Computed values

A15 Ta$_{3}$Sn, indium at the tantalum position, 1 of 24 replaced; HSE; DOS within ~0.4 eV of E$_{F}$ 0.577 states/eV per atom
ordered Ta$_{1.5}$Nb$_{2.5}$N$_{3}$ (space group Amm2, No. 38); PBEsol+DMFT; largest paramagnetic-state d-shell local moment at long times 0.073 Bohr magnetons; maximum equal-time d-shell moment 1.638 Bohr magnetons; quasiparticle mass enhancement factor m*/m$_{b}$ 1.061
ScCoGe (space group P-62m), (10-10) surface, 11.0 Å film; HSE12s (remark: doubtful: it includes the strain energy of another functional's geometry); specific surface energy 2.18 J/m2
Sn4PbHgSe6 (space group C2/m); r²SCAN; volume per atom 27.0 Å^3/atom
La$_{2}$PtGe$_{3}$ (space group Pmm2, No. 25), lutetium at the lanthanum position (next to 10 Ge and 2 Pt), 1 of 8 replaced; GGA-PBEsol; DOS within ~0.4 eV of E$_{F}$ 0.454 states/eV per atom
AcTlSe$_{2}$ (space group R-3m, No. 166); BEEF-vdW; CBM effective mass 0.24 mₑ
HfVO$_{4}$(010) surface (space group P2$_{1}$/c, No. 14), t$_{film}$ = 7.7 Å; HSE; calculated electronic band gap 1.40 eV
GaAlSb2 (space group C222); DD-r2SCANH; calculated largest eigenvalue gap in the neighborhood of the Fermi level 1.296 eV; calculated HOMO-LUMO energy gap ΔE$_{HL}$ 1.296 eV
MgSc2Fe (space group P4/mmm); DFT-LDA (remark: doubtful: it includes the strain energy of another functional's geometry); E$_{f}$ -0.19 eV atom⁻¹
ordered LaAs$_{0.5}$Sb$_{0.5}$(11-20) surface (space group P6$_{3}$/mmc, No. 194), t$_{film}$ = 6.6 Å; r²SCAN; average nearest-neighbor distance 3.012 Å; height difference between the highest and lowest nuclei in the film 4.600 Å; separation of the closest pair of atoms 2.928 Å
Ni$_{9}$In$_{2}$Sb (space group P4/mmm, No. 123); SOGGA; DOS within ~0.4 eV of E$_{F}$ 1.073 states/eV per atom; electron spin polarization in an energy window around E$_{F}$ -10.55 %; maximum site-projected spin moment 0.150 Bohr magnetons
WCr$_{7}$ (space group R-3m, No. 166), neutral chromium vacancy (next to 7 Cr and 1 W), 32 atoms/cell; r²SCAN; average outward breathing displacement of the defect's nearest neighbours -0.022 Å; largest displacement magnitude among host-lattice atoms 0.095 Å
Co$_{5}$Pt$_{4}$(100) surface (space group I4/mmm, No. 139), t$_{film}$ = 7.8 Å; HSE (remark: doubtful: the cells may be in different spin or electronic states, so their differences needn't come from the stated change); net magnetic moment μ 1.36 μB per atom
NbRu$_{2}$Pt (space group P4/mmm, No. 123), neutral platinum-on-niobium antisite, 32 atoms per supercell, pure elements as reference; HSE (remark: doubtful: it includes the strain energy of another functional's geometry); E$_{form}$ 3.30 eV
YZrAs(100) surface (space group I4/mmm, No. 139), t$_{film}$ = 8.1 Å; r²SCAN; specific surface energy 1.46 J/m2
Fe$_{3}$Pt (space group R-3m, No. 166); GGA-PBEsol; net magnetic moment μ 2.15 μB per atom [expt.: Fe3Pt (Cu3Au (L1_2) type, ordered, Pm-3m): saturation moment per atom 2.2 μB (extrapolated to 0 K, magnetization)]
La$_{4}$Sb$_{3}$Bi (space group I4/mmm, No. 139), tellurium at the antimony position (site 2 of 2), 1 of 12 replaced; r²SCAN; ΔE$_{sub}$ -1.10 eV
K$_{2}$BaTa$_{3}$O$_{9}$ (space group P-3m1, No. 164); r²SCAN; DOS within ~0.4 eV of E$_{F}$ 0.149 states/eV per atom
ordered SnS$_{1.5}$Te$_{0.5}$ (space group P1, No. 1), arsenic at the tellurium position (site 1 of 2), 1 of 4 replaced; HSE06+D3(BJ); DOS within ~0.4 eV of E$_{F}$ 0.085 states/eV per atom
Sn4S3Se3Te2 (space group Pm), As substituting for S (site 3 of 3), 1 in 6; r2SCAN+rVV10; ΔE$_{sub}$ 1.16 eV
BaFeSi$_{3}$(100) surface (space group I4mm, No. 107), t$_{film}$ = 10.6 Å; GGA-PBEsol; net magnetic moment μ 0.18 μB per atom
MgPt$_{2}$Ga (space group P6$_{3}$/mmc, No. 194), neutral interstitial carbon atom, 32 atoms per supercell, pure elements as reference; HSE (remark: doubtful: it includes the strain energy of another functional's geometry); E$_{form}$ 2.55 eV
ZnGeN2 (space group I-42d), (110) surface, 4.8 Å film; HSEsol; electron affinity (EA) 3.96 eV
Ni$_{10}$PbSiAs$_{2}$ (space group I4/mmm, No. 139); r²SCAN; E$_{f}$ -0.16 eV atom⁻¹